rhombohedral Al4Ga3P7 [#160], R3m atomic arrangement with 14% mixed pairs | MACE-MPA-0 (machine-learned potential) | relative energy vs. the R3m ordering with 43% heteroatomic pairs: -2.911 meV/atom